Relaxed structures from a DFT study of the reaction O-H* + InMe3 → O-InMe2* + CH4 (first ligand exchange) on hydroxylated wurtzite ZnO(10-10), with 3.0 terminal OH, 3.0 bridging OH and 3.0 H2O per nm²

They can include metastable forms and reference structures, such as a clean host or a free molecule. Learned potentials proposed many of the starting structures, and made any amorphous part.

A slab (C2H37InO80Zn64), relaxed in r2SCAN+rVV10 with the first 88 atoms held:
184
Lattice="12.9027 0 0 0 10.3924 0 0 0 30" pbc="T T F"
H 1.854 4.167 6.003
H 8.318 4.17 6.008
H 1.847 9.373 6
H 8.319 9.37 6.008
H 6.069 4.037 6.57
H 12.515 4.037 6.569
H 6.075 9.238 6.571
H 12.517 9.236 6.568
O 1.286 4.003 6.761
O 5.088 4.026 6.765
O 7.744 4.007 6.762
O 11.533 4.026 6.764
O 1.282 9.206 6.76
O 5.092 9.226 6.764
O 7.747 9.205 6.763
O 11.533 9.224 6.76
H 4.942 3.122 7.176
H 11.389 3.121 7.174
H 4.946 8.321 7.171
H 11.388 8.32 7.169
H 1.544 2.453 7.562
H 7.999 2.456 7.565
H 1.546 7.647 7.561
H 8.002 7.651 7.565
O 4.84 1.925 8.349
O 11.291 1.925 8.347
Zn 1.596 5.087 8.326
Zn 8.048 5.091 8.327
O 4.841 7.121 8.347
O 11.292 7.121 8.347
Zn 1.595 10.286 8.326
Zn 8.048 10.287 8.33
Zn 4.858 0.016 8.387
Zn 11.307 0.016 8.384
O 1.598 1.899 8.387
O 8.049 1.902 8.389
Zn 4.857 5.212 8.388
Zn 11.308 5.212 8.388
O 1.599 7.095 8.386
O 8.051 7.097 8.39
Zn 3.285 2.573 9.286
Zn 6.37 2.577 9.334
Zn 9.738 2.574 9.289
Zn 12.822 2.575 9.333
O 3.223 4.545 9.29
O 9.675 4.546 9.292
Zn 3.287 7.769 9.285
Zn 6.372 7.772 9.333
Zn 9.739 7.77 9.288
Zn 12.823 7.772 9.332
O 3.223 9.742 9.289
O 9.676 9.742 9.292
O 0.008 4.541 9.365
O 6.46 4.542 9.366
O 0.007 9.737 9.365
O 6.46 9.737 9.367
O 3.217 1.942 11.145
O 9.669 1.943 11.146
O 3.217 7.139 11.144
O 9.669 7.139 11.147
O 0 1.941 11.18
O 6.451 1.942 11.181
Zn 0.002 5.164 11.217
Zn 3.221 5.161 11.169
Zn 6.453 5.164 11.218
Zn 9.673 5.161 11.171
O 0 7.138 11.18
O 6.451 7.138 11.181
Zn 0.001 10.359 11.217
Zn 3.221 10.357 11.169
Zn 6.452 10.36 11.218
Zn 9.673 10.357 11.171
Zn 1.617 2.58 12.08
Zn 4.825 2.575 12.082
Zn 8.068 2.58 12.08
Zn 11.278 2.576 12.082
O 1.624 4.546 12.136
O 4.824 4.545 12.131
O 8.075 4.546 12.136
O 11.277 4.545 12.132
Zn 1.617 7.776 12.079
Zn 4.826 7.771 12.081
Zn 8.068 7.777 12.08
Zn 11.279 7.772 12.082
O 1.623 9.742 12.136
O 4.824 9.74 12.131
O 8.075 9.743 12.136
O 11.276 9.74 12.132
O 1.602 7.151 13.946
O 1.605 1.961 13.951
O 4.841 1.958 13.956
O 8.042 1.966 13.955
O 11.293 1.961 13.957
Zn 1.618 5.179 13.993
Zn 4.836 5.182 13.993
Zn 8.049 5.193 13.983
Zn 11.293 5.192 13.977
O 4.852 7.156 13.958
O 8.052 7.162 13.959
O 11.282 7.161 13.953
Zn 1.619 10.385 13.99
Zn 4.837 10.377 13.987
Zn 8.05 10.389 13.988
Zn 11.295 10.383 13.982
Zn 0.007 2.577 14.911
Zn 3.218 2.593 14.889
Zn 6.439 2.581 14.922
Zn 9.666 2.575 14.867
O 3.228 4.562 14.915
O 6.457 4.56 14.937
O 9.673 4.55 14.895
O 12.889 4.553 14.91
Zn 3.221 7.76 14.882
Zn 6.45 7.777 14.927
Zn 9.669 7.798 14.876
Zn 12.9 7.781 14.891
O 3.224 9.736 14.905
O 0.004 9.757 14.918
O 6.452 9.756 14.936
O 9.669 9.767 14.904
O 3.218 1.949 16.724
O 9.657 1.972 16.728
Zn 9.671 5.237 16.694
O 3.211 7.139 16.73
O 9.669 7.176 16.732
Zn 3.302 10.39 16.748
O 6.442 1.969 16.804
O 12.895 1.958 16.785
Zn 3.208 5.139 16.817
Zn 0.104 5.191 16.759
Zn 6.362 5.192 16.794
O 6.46 7.165 16.81
O 12.895 7.159 16.754
Zn 6.375 10.386 16.796
Zn 9.749 10.383 16.752
Zn 12.846 10.378 16.781
Zn 11.28 2.538 17.684
Zn 4.799 2.64 17.709
O 1.606 4.509 17.721
O 8.079 4.53 17.698
O 11.279 4.522 17.67
Zn 1.619 7.728 17.715
Zn 4.806 7.819 17.685
Zn 11.287 7.823 17.712
O 1.622 9.712 17.683
O 4.832 9.727 17.741
O 8.071 9.716 17.705
O 11.286 9.745 17.733
Zn 8.06 2.522 17.762
Zn 1.631 2.594 17.774
O 4.828 4.551 17.753
Zn 8.083 7.708 17.795
H 8.14 5.11 18.514
H 11.285 5.1 18.48
H 1.671 10.3 18.496
H 8.122 10.272 18.526
H 4.718 0.542 18.917
H 11.17 0.538 18.946
H 4.671 5.706 18.879
H 1.646 5.748 18.953
O 1.903 1.381 19.274
O 4.558 1.442 19.327
O 11.018 1.446 19.345
O 8.389 1.451 19.334
O 4.545 6.614 19.318
O 8.42 6.587 19.323
O 11.258 6.634 19.292
O 1.659 6.658 19.355
H 3.569 1.442 19.494
H 10.027 1.464 19.524
H 3.592 6.647 19.55
H 10.327 6.635 19.602
H 1.335 1.508 20.039
H 7.82 1.614 20.091
H 7.822 6.716 20.064
H 12.7 9.423 20.082
H 12.842 4.154 20.796
In 0.001 6.833 20.76
C 0.08 8.961 21.031
H 1.096 9.267 21.284
C 12.855 4.869 21.622
H 12.301 9.316 21.802
H 0.835 4.683 22.232
H 11.965 4.714 22.231

A slab (C2H37InO80Zn64), relaxed in r2SCAN+rVV10 with the first 88 atoms held:
184
Lattice="12.9027 0 0 0 10.3924 0 0 0 30" pbc="T T F"
H 1.854 4.167 6.003
H 8.318 4.17 6.008
H 1.847 9.373 6
H 8.319 9.37 6.008
H 6.069 4.037 6.57
H 12.515 4.037 6.569
H 6.075 9.238 6.571
H 12.517 9.236 6.568
O 1.286 4.003 6.761
O 5.088 4.026 6.765
O 7.744 4.007 6.762
O 11.533 4.026 6.764
O 1.282 9.206 6.76
O 5.092 9.226 6.764
O 7.747 9.205 6.763
O 11.533 9.224 6.76
H 4.942 3.122 7.176
H 11.389 3.121 7.174
H 4.946 8.321 7.171
H 11.388 8.32 7.169
H 1.544 2.453 7.562
H 7.999 2.456 7.565
H 1.546 7.647 7.561
H 8.002 7.651 7.565
O 4.84 1.925 8.349
O 11.291 1.925 8.347
Zn 1.596 5.087 8.326
Zn 8.048 5.091 8.327
O 4.841 7.121 8.347
O 11.292 7.121 8.347
Zn 1.595 10.286 8.326
Zn 8.048 10.287 8.33
Zn 4.858 0.016 8.387
Zn 11.307 0.016 8.384
O 1.598 1.899 8.387
O 8.049 1.902 8.389
Zn 4.857 5.212 8.388
Zn 11.308 5.212 8.388
O 1.599 7.095 8.386
O 8.051 7.097 8.39
Zn 3.285 2.573 9.286
Zn 6.37 2.577 9.334
Zn 9.738 2.574 9.289
Zn 12.822 2.575 9.333
O 3.223 4.545 9.29
O 9.675 4.546 9.292
Zn 3.287 7.769 9.285
Zn 6.372 7.772 9.333
Zn 9.739 7.77 9.288
Zn 12.823 7.772 9.332
O 3.223 9.742 9.289
O 9.676 9.742 9.292
O 0.008 4.541 9.365
O 6.46 4.542 9.366
O 0.007 9.737 9.365
O 6.46 9.737 9.367
O 3.217 1.942 11.145
O 9.669 1.943 11.146
O 3.217 7.139 11.144
O 9.669 7.139 11.147
O 0 1.941 11.18
O 6.451 1.942 11.181
Zn 0.002 5.164 11.217
Zn 3.221 5.161 11.169
Zn 6.453 5.164 11.218
Zn 9.673 5.161 11.171
O 0 7.138 11.18
O 6.451 7.138 11.181
Zn 0.001 10.359 11.217
Zn 3.221 10.357 11.169
Zn 6.452 10.36 11.218
Zn 9.673 10.357 11.171
Zn 1.617 2.58 12.08
Zn 4.825 2.575 12.082
Zn 8.068 2.58 12.08
Zn 11.278 2.576 12.082
O 1.624 4.546 12.136
O 4.824 4.545 12.131
O 8.075 4.546 12.136
O 11.277 4.545 12.132
Zn 1.617 7.776 12.079
Zn 4.826 7.771 12.081
Zn 8.068 7.777 12.08
Zn 11.279 7.772 12.082
O 1.623 9.742 12.136
O 4.824 9.74 12.131
O 8.075 9.743 12.136
O 11.276 9.74 12.132
O 8.055 7.158 13.945
O 1.598 1.96 13.952
O 4.84 1.959 13.954
O 8.046 1.965 13.952
O 11.291 1.955 13.951
Zn 1.608 5.183 13.997
Zn 4.829 5.184 13.99
Zn 8.06 5.19 13.987
Zn 11.304 5.179 13.992
O 1.6 7.153 13.953
O 4.838 7.157 13.957
O 11.301 7.152 13.957
Zn 1.605 10.382 13.99
Zn 4.833 10.379 13.983
Zn 8.06 10.391 13.986
Zn 11.298 10.376 13.984
Zn 3.218 2.599 14.864
Zn 6.446 2.583 14.911
Zn 9.668 2.584 14.872
Zn 12.894 2.592 14.9
O 3.219 4.569 14.933
O 6.45 4.558 14.917
O 9.674 4.555 14.894
Zn 0.002 7.752 14.93
Zn 3.213 7.76 14.887
Zn 6.455 7.787 14.89
Zn 9.673 7.782 14.865
O 0.003 9.732 14.923
O 3.218 9.736 14.901
O 6.451 9.764 14.925
O 9.673 9.753 14.899
O 0.007 4.567 14.954
Zn 3.297 0.004 16.733
O 3.228 1.961 16.707
O 9.652 1.959 16.718
Zn 9.761 5.194 16.736
O 9.662 7.159 16.711
Zn 9.749 10.389 16.743
Zn 6.386 0.017 16.779
O 12.869 1.945 16.761
O 6.441 1.986 16.796
Zn 3.226 5.157 16.818
Zn 6.38 5.194 16.768
O 0.015 7.145 16.82
O 3.206 7.144 16.751
O 6.461 7.167 16.76
Zn 12.827 10.372 16.774
Zn 0.001 5.149 16.858
Zn 4.838 7.859 17.628
Zn 1.605 2.515 17.672
Zn 11.259 2.635 17.685
Zn 4.809 2.661 17.697
O 8.07 4.526 17.677
O 11.28 4.543 17.724
O 4.839 4.575 17.745
Zn 8.074 7.714 17.741
Zn 11.267 7.823 17.683
O 1.62 9.733 17.69
O 8.065 9.72 17.686
O 11.279 9.731 17.727
O 4.832 9.76 17.722
Zn 8.073 2.523 17.76
O 1.626 4.493 17.796
Zn 1.63 7.717 17.753
H 8.117 5.084 18.499
H 1.665 10.311 18.499
H 8.118 10.274 18.51
H 11.179 0.533 18.887
H 4.697 0.554 18.891
H 4.793 5.785 18.881
H 11.155 5.762 18.928
O 8.382 1.432 19.319
O 11.041 1.436 19.306
O 1.872 1.485 19.306
O 4.562 1.456 19.311
O 8.361 6.632 19.31
O 4.75 6.706 19.294
O 10.995 6.671 19.314
H 3.59 1.486 19.524
H 10.061 1.453 19.507
H 10.008 6.677 19.497
H 3.836 6.799 19.631
O 1.915 6.967 19.554
In 1.676 4.773 19.95
H 1.206 1.588 19.993
H 7.817 1.598 20.078
H 11.962 3.922 20.118
H 7.774 6.789 20.055
H 4.357 4.049 20.158
H 1.473 7.485 20.234
C 12.651 4.368 20.833
C 3.565 4.26 20.874
H 12.207 5.29 21.208
H 3.402 3.371 21.486
H 3.889 5.075 21.524
H 12.793 3.676 21.665

A slab (C2H37InO80Zn64), relaxed in r2SCAN+rVV10 with the first 88 atoms held:
184
Lattice="12.9027 0 0 0 10.3924 0 0 0 30" pbc="T T F"
H 1.854 4.167 6.003
H 8.318 4.17 6.008
H 1.847 9.373 6
H 8.319 9.37 6.009
H 6.069 4.037 6.57
H 12.515 4.037 6.569
H 6.075 9.238 6.571
H 12.516 9.236 6.568
O 1.286 4.004 6.761
O 5.088 4.026 6.765
O 7.744 4.007 6.762
O 11.533 4.026 6.764
O 1.282 9.206 6.76
O 5.092 9.226 6.764
O 7.748 9.205 6.763
O 11.533 9.224 6.76
H 4.942 3.122 7.176
H 11.389 3.121 7.174
H 4.946 8.321 7.171
H 11.388 8.32 7.169
H 1.544 2.453 7.562
H 7.999 2.456 7.565
H 1.546 7.647 7.561
H 8.002 7.651 7.565
O 4.84 1.925 8.349
O 11.291 1.925 8.347
Zn 1.596 5.087 8.326
Zn 8.048 5.091 8.327
O 4.842 7.121 8.347
O 11.292 7.121 8.347
Zn 1.596 10.286 8.326
Zn 8.048 10.287 8.33
Zn 4.858 0.016 8.388
Zn 11.308 0.016 8.384
O 1.598 1.9 8.387
O 8.049 1.902 8.39
Zn 4.858 5.212 8.388
Zn 11.308 5.212 8.388
O 1.599 7.095 8.386
O 8.051 7.097 8.39
Zn 3.285 2.573 9.286
Zn 6.37 2.577 9.334
Zn 9.738 2.574 9.288
Zn 12.822 2.575 9.333
O 3.223 4.545 9.29
O 9.675 4.546 9.292
Zn 3.287 7.769 9.285
Zn 6.372 7.772 9.333
Zn 9.739 7.77 9.288
Zn 12.823 7.772 9.332
O 3.223 9.742 9.289
O 9.676 9.742 9.292
O 0.008 4.541 9.365
O 6.46 4.542 9.366
O 0.007 9.737 9.365
O 6.46 9.737 9.367
O 3.217 1.942 11.145
O 9.669 1.943 11.146
O 3.217 7.139 11.144
O 9.669 7.139 11.147
O 0 1.941 11.18
O 6.451 1.942 11.182
Zn 0.002 5.164 11.217
Zn 3.221 5.161 11.169
Zn 6.453 5.164 11.218
Zn 9.673 5.161 11.171
O 0 7.138 11.18
O 6.451 7.138 11.181
Zn 0.001 10.359 11.217
Zn 3.221 10.357 11.169
Zn 6.452 10.36 11.218
Zn 9.673 10.357 11.171
Zn 1.617 2.58 12.08
Zn 4.825 2.576 12.082
Zn 8.068 2.58 12.08
Zn 11.278 2.576 12.082
O 1.624 4.546 12.136
O 4.824 4.545 12.131
O 8.075 4.546 12.136
O 11.277 4.545 12.132
Zn 1.617 7.776 12.079
Zn 4.826 7.771 12.081
Zn 8.068 7.777 12.08
Zn 11.279 7.772 12.082
O 1.624 9.742 12.136
O 4.824 9.74 12.131
O 8.075 9.743 12.136
O 11.276 9.74 12.132
O 8.046 7.158 13.95
O 1.605 1.963 13.953
O 4.84 1.961 13.957
O 8.049 1.963 13.952
O 11.292 1.96 13.956
Zn 1.617 5.192 13.987
Zn 4.84 5.179 13.989
Zn 8.054 5.19 13.99
Zn 11.288 5.184 13.98
O 1.608 7.162 13.955
O 4.838 7.152 13.958
O 11.288 7.155 13.952
Zn 1.618 10.386 13.988
Zn 4.84 10.38 13.984
Zn 8.058 10.387 13.988
Zn 11.288 10.381 13.983
Zn 0 2.576 14.907
Zn 3.22 2.594 14.88
Zn 6.448 2.581 14.918
Zn 9.667 2.583 14.874
O 0.003 4.553 14.91
O 3.219 4.567 14.923
O 6.453 4.558 14.933
O 9.672 4.555 14.9
Zn 3.225 7.77 14.898
Zn 6.445 7.775 14.917
Zn 9.662 7.78 14.87
Zn 12.899 7.785 14.888
O 3.224 9.743 14.906
O 0.003 9.761 14.922
O 6.453 9.754 14.923
O 9.671 9.753 14.904
O 3.211 1.953 16.721
O 9.663 1.962 16.724
Zn 9.744 5.189 16.743
O 9.664 7.153 16.718
Zn 3.311 10.382 16.748
Zn 12.828 0 16.778
O 6.455 1.951 16.789
O 12.894 1.971 16.79
Zn 3.317 5.2 16.78
Zn 6.374 5.198 16.797
Zn 12.827 5.187 16.756
O 3.21 7.164 16.764
O 6.45 7.167 16.786
O 12.885 7.157 16.758
Zn 6.387 10.37 16.785
Zn 9.748 10.39 16.75
Zn 4.823 2.616 17.695
Zn 11.264 2.637 17.698
O 1.609 4.507 17.687
O 4.837 4.516 17.73
O 8.072 4.517 17.695
O 11.287 4.55 17.729
Zn 1.604 7.723 17.708
Zn 11.262 7.835 17.67
O 1.616 9.723 17.685
O 4.836 9.741 17.74
O 8.075 9.703 17.694
O 11.285 9.741 17.733
Zn 1.624 2.492 17.754
Zn 8.07 2.509 17.76
Zn 8.07 7.69 17.764
Zn 4.835 7.827 17.779
H 1.584 5.018 18.525
H 8.14 5.073 18.516
H 1.665 10.271 18.514
H 8.122 10.257 18.517
H 4.745 0.531 18.908
H 11.184 0.551 18.914
H 11.213 5.726 18.862
H 4.828 5.798 18.989
O 1.938 1.423 19.325
O 4.606 1.436 19.324
O 8.384 1.43 19.326
O 11.035 1.455 19.323
O 8.441 6.627 19.329
O 11.109 6.63 19.302
O 1.51 6.705 19.379
O 4.744 6.707 19.362
H 3.628 1.451 19.528
H 10.051 1.465 19.514
H 10.135 6.658 19.532
H 0.633 6.775 19.78
H 1.381 1.591 20.089
H 7.806 1.593 20.076
H 7.827 6.757 20.057
H 3.11 9.426 20.486
H 3.244 4.072 20.611
In 3.202 6.753 20.839
C 3.211 8.827 21.394
C 3.078 4.708 21.485
H 2.093 4.487 21.896
H 4.151 9.097 21.877
H 2.388 9.074 22.065
H 3.831 4.464 22.233

A slab (C2H37InO80Zn64), relaxed in r2SCAN+rVV10 with the first 88 atoms held:
184
Lattice="12.9027 0 0 0 10.3924 0 0 0 30" pbc="T T F"
H 1.854 4.167 6.003
H 8.318 4.17 6.008
H 1.847 9.373 6
H 8.319 9.37 6.008
H 6.069 4.037 6.57
H 12.515 4.037 6.569
H 6.075 9.238 6.571
H 12.517 9.236 6.568
O 1.286 4.003 6.761
O 5.088 4.026 6.765
O 7.744 4.007 6.762
O 11.533 4.026 6.764
O 1.282 9.206 6.76
O 5.092 9.226 6.764
O 7.747 9.205 6.763
O 11.533 9.224 6.76
H 4.942 3.122 7.176
H 11.389 3.121 7.174
H 4.946 8.321 7.171
H 11.388 8.32 7.169
H 1.544 2.453 7.562
H 7.999 2.456 7.565
H 1.546 7.647 7.561
H 8.002 7.651 7.565
O 4.84 1.925 8.349
O 11.291 1.925 8.347
Zn 1.596 5.087 8.326
Zn 8.048 5.091 8.327
O 4.841 7.121 8.347
O 11.292 7.121 8.347
Zn 1.595 10.286 8.326
Zn 8.048 10.287 8.33
Zn 4.858 0.016 8.387
Zn 11.307 0.016 8.384
O 1.598 1.899 8.387
O 8.049 1.902 8.389
Zn 4.857 5.212 8.388
Zn 11.308 5.212 8.388
O 1.599 7.095 8.386
O 8.051 7.097 8.39
Zn 3.285 2.573 9.286
Zn 6.37 2.577 9.334
Zn 9.738 2.574 9.289
Zn 12.822 2.575 9.333
O 3.223 4.545 9.29
O 9.675 4.546 9.292
Zn 3.287 7.769 9.285
Zn 6.372 7.772 9.333
Zn 9.739 7.77 9.288
Zn 12.823 7.772 9.332
O 3.223 9.742 9.289
O 9.676 9.742 9.292
O 0.008 4.541 9.365
O 6.46 4.542 9.366
O 0.007 9.737 9.365
O 6.46 9.737 9.367
O 3.217 1.942 11.145
O 9.669 1.943 11.146
O 3.217 7.139 11.144
O 9.669 7.139 11.147
O 0 1.941 11.18
O 6.451 1.942 11.181
Zn 0.002 5.164 11.217
Zn 3.221 5.161 11.169
Zn 6.453 5.164 11.218
Zn 9.673 5.161 11.171
O 0 7.138 11.18
O 6.451 7.138 11.181
Zn 0.001 10.359 11.217
Zn 3.221 10.357 11.169
Zn 6.452 10.36 11.218
Zn 9.673 10.357 11.171
Zn 1.617 2.58 12.08
Zn 4.825 2.575 12.082
Zn 8.068 2.58 12.08
Zn 11.278 2.576 12.082
O 1.624 4.546 12.136
O 4.824 4.545 12.131
O 8.075 4.546 12.136
O 11.277 4.545 12.132
Zn 1.617 7.776 12.079
Zn 4.826 7.771 12.081
Zn 8.068 7.777 12.08
Zn 11.279 7.772 12.082
O 1.623 9.742 12.136
O 4.824 9.74 12.131
O 8.075 9.743 12.136
O 11.276 9.74 12.132
O 8.046 7.158 13.95
O 1.605 1.963 13.953
O 4.84 1.961 13.957
O 8.048 1.962 13.952
O 11.293 1.959 13.956
Zn 1.617 5.191 13.989
Zn 4.84 5.179 13.989
Zn 8.054 5.189 13.991
Zn 11.287 5.184 13.98
O 1.609 7.16 13.954
O 4.839 7.153 13.959
O 11.288 7.155 13.951
Zn 1.618 10.387 13.989
Zn 4.839 10.38 13.985
Zn 8.057 10.386 13.989
Zn 11.29 10.38 13.983
Zn 0 2.574 14.909
Zn 3.22 2.593 14.882
Zn 6.448 2.581 14.918
Zn 9.667 2.581 14.875
O 0.002 4.551 14.909
O 3.22 4.566 14.923
O 6.453 4.558 14.934
O 9.672 4.553 14.9
Zn 3.226 7.769 14.899
Zn 6.445 7.773 14.92
Zn 9.662 7.78 14.872
Zn 12.899 7.784 14.887
O 3.223 9.743 14.907
O 0.004 9.76 14.924
O 6.452 9.752 14.924
O 9.672 9.753 14.905
O 3.211 1.95 16.723
O 9.664 1.961 16.724
Zn 9.744 5.187 16.744
O 9.663 7.151 16.718
O 6.454 1.95 16.788
O 12.896 1.968 16.79
Zn 3.317 5.197 16.781
Zn 6.375 5.197 16.798
Zn 12.828 5.184 16.754
O 3.211 7.161 16.764
O 6.45 7.166 16.79
O 12.885 7.155 16.756
Zn 3.309 10.38 16.751
Zn 6.387 10.369 16.786
Zn 9.748 10.388 16.751
Zn 12.831 10.39 16.781
Zn 4.822 2.618 17.695
Zn 11.265 2.635 17.699
O 1.608 4.504 17.683
O 4.838 4.517 17.73
O 8.073 4.514 17.694
O 11.288 4.547 17.728
Zn 1.604 7.719 17.707
Zn 11.263 7.834 17.668
O 1.617 9.718 17.691
O 4.836 9.739 17.74
O 8.075 9.703 17.695
O 11.286 9.739 17.732
Zn 1.624 2.491 17.757
Zn 8.069 2.507 17.758
Zn 8.071 7.69 17.766
Zn 4.833 7.825 17.782
H 1.582 5.02 18.518
H 8.141 5.069 18.516
H 1.667 10.262 18.522
H 8.123 10.259 18.518
H 4.747 0.539 18.91
H 11.184 0.549 18.916
H 11.216 5.724 18.861
H 4.824 5.802 18.998
O 1.945 1.428 19.329
O 4.605 1.442 19.326
O 8.383 1.427 19.325
O 11.033 1.452 19.324
O 8.449 6.623 19.327
O 11.112 6.627 19.303
O 1.502 6.687 19.37
O 4.731 6.71 19.369
H 3.624 1.456 19.523
H 10.05 1.461 19.514
H 10.137 6.656 19.53
H 0.624 6.757 19.769
H 1.4 1.603 20.101
H 7.806 1.586 20.076
H 7.844 6.757 20.062
H 3.384 9.391 20.475
H 3.279 4.064 20.605
In 3.183 6.74 20.842
C 3.133 8.817 21.37
C 3.085 4.691 21.479
H 2.138 9.11 21.705
H 2.096 4.451 21.872
H 3.853 9.064 22.15
H 3.829 4.457 22.241
